1. V_O–2F complex near the interface of m-HfO2(001) on a-SiO2, 2.5 Å inside the m-HfO2 layer, measured from interface 1: TASK (remark: one site in one model; involves a charge at which the stack's own anions bond to each other; the same calculation in HSE06 missed its lab check) E_t − E_V (+2/+1, m-HfO2) 0.11 eV